We ran HSE06 with spin-orbit coupling where it matters, averaged at 300 K, over all directions on MgInPSe in Pmn21 and found that its ⟨mh*⟩ (HSE06) is 0.43 mₑ. We ran r2SCAN+rVV10 on La6As2Te3Se in C2/m and found that its G is 36 GPa and its Young's modulus is 91 GPa. When Co12Ni17 in I-43m is calculated with r2SCAN, the net magnetization is 1.18 μB/atom. We ran r2SCAN+rVV10, against HSE06's band edges on the H_i defect in CuIn2LiTe8Zn4 in P-42m and found that its donor ionization energy ΔED from the conduction band edge is 0.87 eV, its acceptor CTL w.r.t. VBM is 0.94 eV, its trap depth of the deepest defect level, relative to the nearest band edge is 0.87 eV and its formation energy of interstitial H⁺ with the Fermi level at the valence band maximum is 1.10 eV. When Be12Cu8Sc4Ti2Zn3 in I4/mmm is calculated with r2SCAN, the density ρ is 5.17 g/cm³, the energy relative to competing phases is 28 meV per atom, the cohesive energy is 3.91 eV atom⁻¹ and the D(EF) is 0.38 per eV per atom. When BeTe2Zn(110) in Pmc21 is calculated with r2SCAN, the specific surface energy is 0.31 J m⁻². When Cs2Mg2O12RhSb3 in P-4 is calculated with r2SCAN, the G is 34 GPa and the Young's modulus is 88 GPa. We ran r2SCAN+rVV10 on Ga2Te3 in Cc and found that its density ρ is 5.56 g/cm³, its energy relative to competing phases is -4 meV per atom and its cohesive energy is 3.10 eV atom⁻¹. When Ga2Te3 (F-43m) is measured, the cohesive energy is 3.04 eV per atom (heats of formation). When Ga2Te3 (α, F-43m) is measured, the density is 5.57 g/cm³ (300 K). When MgO6Pt3 in Cmmm is calculated with r2SCAN, the G is 78 GPa and the Young's modulus is 209 GPa. We ran the study of a defect (r2SCAN+rVV10, against HSE06's band edges, with one trapped carrier's self-interaction removed) on the N_O defect in Lu2O2Se in P-3m1 and found that its formation energy of the defect with the Fermi level at mid-gap, under growth conditions that favour it is 0.26 eV. When MgAl2O4 in P4122 is calculated with G0W0@r2SCAN, the calculated lowest direct G₀W₀ quasiparticle gap including SOC is 8.70 eV and the calculated offset of the smallest direct gap above the band gap in G0W0 with SOC is 0.00 eV. We ran r2SCAN on LaSn in Cmcm (elements: metals) and found that its E_form of the lowest-energy stoichiometric antisite pair is 3.76 eV. We ran r2SCAN+rVV10 on BiF5In2O2 in Pnma and found that its density ρ is 6.90 g/cm³, its energy relative to competing phases is 91 meV per atom and its cohesive energy is 4.19 eV atom⁻¹. We ran r2SCAN+rVV10 on Cu2HgSnTe4 in Cmcm and found that its V/N is 31.3 A^3/atom. When Sc8(CN2)3N6 in P-31m is calculated with HSEsol, the density ρ is 3.48 g/cm³ and the energy relative to competing phases is 93 meV per atom. When AgO7ScV2 in P21/c is calculated with HSE06, the calculated band gap is 4.43 eV. We ran r2SCAN+rVV10 on CaCs2I6Sn(100) in P21/c (differently terminated) and found that its specific surface energy is 0.21 J m⁻². When NaSrCdInS4 in P2/m is calculated with r2SCAN+rVV10, the net magnetization is 0.00 μB/atom. We ran PBEsol on Ba2HfO4(001) in I4/mmm and found that its specific surface energy is 0.58 J m⁻². We ran HSE06 on Nd2Zr2O7 in Fd-3m (remark: 4f levels left out) and found that its calculated band gap is 5.11 eV. When AsB5N4Zr8 in P-3m1 is calculated with r2SCAN, the net magnetization is 0.00 μB/atom. We ran r2SCAN+rVV10 on BiRh2Sb in P21/m and found that its density ρ is 11.24 g/cm³, its energy relative to competing phases is -3 meV per atom, its cohesive energy is 4.62 eV atom⁻¹ and its D(EF) is 0.42 per eV per atom. When BrLa4O2Os2SbSi2 in P4/nmm is calculated with r2SCAN+rVV10, the V/N is 21.4 A^3/atom. We ran PBEsol on Ba2O5Sc2 in P4/mmm and found that its V/N is 15.3 A^3/atom.